Calculated properties

Within DFT (PBE), rhombohedral Pb₃Si₂GeCl₁₈ (space group R32, no. 155) (remark: doubtful: it includes the strain energy of another functional's geometry) is found to have a heat of formation of -1.03 eV per atom.

An atomically thin sheet of rhombohedral ScSbSe₂Te (space group R3m, no. 160) (1L) was studied in SevenNet-l3i5+D3(BJ) (machine-learned potential), where its heat of formation equals -0.75 eV per atom.

Neutral antisite Ga on the As sublattice in rhombohedral GaAlAsBi (space group R3m, no. 160) (28-atom simulation cell) was studied in DFT-LDA, where its average nearest-neighbor outward relaxation at the defect site equals -0.061 Å and its largest displacement of a host atom equals 0.114 Å.

AlGa5NP2As3 (space group Cm) was studied in PET-MAD-S 1.6 (machine-learned potential), where its heat of formation equals -0.43 eV per atom.

The (001) surface of rutile TiO2 (space group P42/mnm) (5.9 Å film) was studied in SevenNet-l3i5 (machine-learned potential), where its surface formation energy equals 0.90 J/m^2. Experimentally, TiO2 (rutile, P42/mnm) has a mean surface energy of 2.2 J/m² (surface enthalpy).

Within DFT (PBEsol), the (010) face of orthorhombic TiCoSi (titanium cobalt silicide) (space group Pnma, no. 62) (d_slab = 3.7 Å) is found to have a workfunction of 4.49 eV.

Within DFT (PBEsol), Ga at the Al position in orthorhombic PbAl₂S₄ (lead aluminum sulfide) (space group Cccm, no. 66) (1 out of 8) is found to have a cell parameter a of 5.924 Å, a cell length b of 10.29 Å, a c-axis lattice parameter of 10.35 Å, an average distance from the dopant site to its 4 nearest neighbors of 2.290 Å and a relative change in volume per atom of 0.049 %.

tetragonal PbZrO₃ (lead zirconium oxide) (space group P4mm, no. 99) was studied in hybrid DFT (HSE06), where its calculated energy band gap equals 3.21 eV.

The (110) face of NaCl-type LaP (d_slab = 12.7 Å) was studied in DFT (PBEsol), where its surface formation energy equals 1.28 J/m^2.

Within hybrid DFT (HSE06), tetragonal ordered Sn₀.₅Si₀.₅C (space group P-4m2, no. 115) is found to have a calculated energy band gap of 1.89 eV.

Within DFT-LDA, an atomically thin sheet of trigonal ZrSSe (space group P3m1, no. 156) (1L) is found to have a cleavage energy of 0.26 J/m^2.

La3Si3Sb (space group P-6m2) was studied in DFT (PBE), where its density of states within about 0.4 eV of the Fermi energy equals 0.452 states/eV per atom.

Within DFT (PBE), the (001) face of tetragonal Cu₄TiS₄ (copper titanium sulfide) (space group I-42m, no. 121) (d_slab = 21.4 Å) is found to have a surface formation energy of 0.26 J/m^2.

MgSn3O4 (space group I4mm) was studied in PBEsol+D3, where its calculated energy band gap equals 1.21 eV.

The (110) face of cubic BaPbSO₆ (space group F-43m, no. 216) (d_slab = 8.8 Å) was studied in DFT (PBEsol) (remark: doubtful: the cell's symmetry or starting geometry may have kept it from a lower structure), where its density of states within about 0.2 eV of the Fermi energy equals 1.220 states/eV per atom.

An atomically thin sheet of monoclinic ZrSnS₂Se₂ (space group Pm, no. 6) (1L) was studied in hybrid DFT (HSE06), where its calculated energy band gap equals 0.39 eV.

Within HSE06@PBE, an atomically thin sheet of 3R-WS₂ (N = 3 layers) is found to have a calculated E_g^dir of 2.261 eV. When bulk WS2 (3R, R3m) is measured, the smallest direct gap is 2.06 eV (77 K, A exciton transition energy, exciton binding not added).

Within MACE-MPA-0 (machine-learned potential), Ge2SbGaTe2Se3 (space group P3m1) (remark: doubtful: it includes the strain energy of another functional's geometry) is found to have a heat of formation of -0.21 eV per atom.

A neutral interstitial O atom in tetragonal NaAlSi (sodium aluminum silicide) (space group P4/nmm, no. 129) (24-atom simulation cell) was studied in DFT-LDA, where its density of states within about 0.4 eV of the Fermi energy equals 0.170 states/eV per atom.

H substituting for N (next to 3 Hf and 3 Zr) in HfZr2CN2 (space group P3m1) (1 in 8) was studied in DFT (r2SCAN), where its density of states within about 0.4 eV of the Fermi energy equals 0.279 states/eV per atom.

Se at the N position (site 4 of 6) in monoclinic HfZr₄TiN₆ (hafnium zirconium titanium nitride) (space group Cm, no. 8) (16.7% Se doping) was studied in AM05, where its density of states within about 0.4 eV of the Fermi energy equals 0.387 states/eV per atom.

The (100) face of tetragonal MgHg₂Te₃ (magnesium mercury telluride) (space group I-4m2, no. 119) (d_slab = 9.2 Å) was studied in DFT (r2SCAN), where its surface formation energy equals 0.22 J/m^2.

Within DFT (PBEsol), a neutral native N interstitial in tetragonal TiN (titanium nitride) (space group I4/mmm, no. 139) (-4.5% biaxial strain in the (001) plane, 32-atom supercell) is found to have a density of states within about 0.4 eV of the Fermi energy of 0.333 states/eV per atom.

VNbS4 (space group Cmmm) was studied in DFT (PBE), where its density of states within about 0.2 eV of the Fermi energy equals 0.648 states/eV per atom.